Crystal & Space group & System & Theory & Deuterium isotopic shift Δν in the harmonic approximation (D substituted for the defect H) [cm^-1] & Ratio of harmonic wavenumbers before and after replacing the H atom in the defect with deuterium \\
\hline
cubic Y2O3 & No. 206 & H interstitial paired with Y-site Zr (H_i–Zr_Y), charge -1, C1 symmetry, local vibrational mode: the 2nd highest of 3 & r²SCAN & -313.9 & 1.392 \\